{"compound": "Si-for-Mo substitution in a metal-insulator-metal structure (Mo(110) electrodes, amorphous Al2O3, 6.2 excess O per nm²)", "system": "in the electrode's outer plane at interface 1, at a site bonded to 6 Mo + 3 O, 8.9×10¹³ per cm²", "method": "PBEsol", "remark": "one site in one model", "Bader charge on Si [e]": -0.22}
{"compound": "Si_Ti in the Ti3AlC(001)/m-HfO2(001)/Ti3AlC(001) stack", "system": "in the electrode's outer plane at interface 1, at a site bonded to 4 Al + 1 C + 1 O, 7.5×10¹³ per cm²", "method": "PBEsol", "remark": "one site in one model; includes another atom's leaving its site", "Bader charge on Si [e]": -0.45}